At the r2SCAN level, HfTi2PdN (P4/mmm) shows a main component V_zz of the EFG tensor at Hf of -25.6 ×10²¹ V/m², an EFG asymmetry (Hf) of 0.00, an absolute value of eQV_zz/h at the hafnium nucleus of 2090 MHz, a highest NQR transition frequency for Hf of 448 MHz, a main component V_zz of the EFG tensor at Ti of -8.73 ×10²¹ V/m² and an EFG asymmetry (Ti) of 0.06.